Computed values

r²SCAN run on 4H-SiC, Mg-for-Si substitution next to C on the Si site, 4H polytype, charge -2, C1 symmetry, local vibrational mode: the 2nd highest of 4, mostly of atoms other than the defect's C, in a phonon gap (remark: its lab check passed, but had no case like this) finished: ¹²C→¹³C isotope shift of the harmonic frequency for the defect's C atom = -2.5 cm⁻¹
r²SCAN run on hexagonal La2O3, O self-interstitial next to an Y-for-La substitution, charge +2, at a 4-fold site of O, C1 symmetry, local vibrational mode: the highest of 2 (remark: its lab check passed, but had no case like this; the structure may be metastable in r2SCAN) finished: change in harmonic vibrational wavenumber when oxygen-18 replaces both oxygen-16 atoms of the defect = -25.6 cm⁻¹